Calculated properties

Crystal & Functional & Remark & Result \\
\hline
amorphous germanium-arsenic-selenium (14 at.% Ge, 18 at.% As and 68 at.% Se) & r2SCAN+rVV10 & a learned potential made the glass & density (d) 4.219 g/cm³; Young's modulus E 13.313 GPa; mean coordination number (MCN) 2.460; average bond distance 2.398 angstrom; formation energy E$_f$ -0.099 eV/atom \\
amorphous As10Ge9In8Te73 & r2SCAN+rVV10 & a learned potential made the glass & mass per unit volume 5.55 g/cm³ \\
amorphous germanium-antimony-selenium (45 at.% Ge, 18 at.% Sb and 37 at.% Se) & r2SCAN+rVV10 & a learned potential made the glass & mass per unit volume 5.13 g/cm³ \\
a-Al$_{16.6}$Si$_{10.5}$Mg$_{7.7}$Sr$_{5.7}$O$_{59.4}$ & r2SCAN+rVV10 & a learned potential made the glass & mass per unit volume 3.09 g/cm³ \\
amorphous Si20Ge19As15Te46 & r2SCAN+rVV10 & a learned potential made the glass & density (d) 4.816 g/cm³; Young's modulus E 27.305 GPa; mean coordination number (MCN) 2.926; average bond distance 2.564 angstrom; formation energy E$_f$ 0.056 eV/atom \\
amorphous antimony-tellurium-selenium (24 at.% Sb, 39 at.% Te and 37 at.% Se) & r2SCAN+rVV10 & a learned potential made the glass & density (d) 5.458 g/cm³; Young's modulus E 19.631 GPa; mean coordination number (MCN) 2.440; average bond distance 2.718 angstrom; formation energy E$_f$ -0.046 eV/atom \\
a-Zn$_{20.5}$Ge$_{10.7}$In$_{5.3}$Sn$_{4.5}$O$_{58.9}$ & r2SCAN+rVV10 & a learned potential made the glass & mass per unit volume 5.62 g/cm³ \\
a-Ta$_{20.9}$Al$_{4.9}$Zr$_{4.9}$O$_{69.3}$ & r2SCAN+rVV10 & a learned potential made the glass & mass per unit volume 6.98 g/cm³ \\
a-Ge$_5$Te$_2$Se$_3$ & r2SCAN+rVV10 & a learned potential made the glass & density (d) 5.037 g/cm³; Young's modulus E 28.986 GPa; mean coordination number (MCN) 2.993; average bond distance 2.559 angstrom; formation energy E$_f$ -0.042 eV/atom \\
amorphous zirconium-palladium-nitrogen (66 at.% Zr, 21 at.% Pd and 13 at.% N) & DFT-r2SCAN & a learned potential made the glass & mass per unit volume 7.36 g/cm³ \\
nickel-molybdenum-copper amorphous alloy (67 at.% Ni, 19 at.% Mo and 14 at.% Cu) & DFT-r2SCAN & a learned potential made the glass & density (d) 9.434 g/cm³; mean coordination number (MCN) 12.275; average bond distance 2.539 angstrom; formation energy E$_f$ 0.145 eV/atom \\
a-Zr$_{29.1}$Bi$_3$Ti$_{1.7}$O$_{66.2}$ & r2SCAN+rVV10 & a learned potential made the glass & mass per unit volume 5.77 g/cm³ \\
amorphous tin-germanium-silicon-tellurium (13 at.% Sn, 13 at.% Ge, 11 at.% Si and 63 at.% Te) & r2SCAN+rVV10 & a learned potential made the glass & mass per unit volume 5.27 g/cm³ \\
a-Hf$_{24.4}$Zr$_{3.8}$Lu$_{3.4}$Al$_{2.7}$O$_{65.6}$ & r2SCAN+rVV10 & a learned potential made the glass & mass per unit volume 8.48 g/cm³ \\
amorphous Ti85Ge10Si5 oxide & r2SCAN+rVV10 & a learned potential made the glass & density (d) 3.779 g/cm³; Young's modulus E 99.800 GPa; average cation coordination number 5.322; average bond distance 1.906 angstrom; formation energy E$_f$ -3.105 eV/atom \\
a-Hf$_{23.3}$Si$_{10}$O$_{66.7}$ & r2SCAN+rVV10 & a learned potential made the glass & mass per unit volume 7.18 g/cm³ \\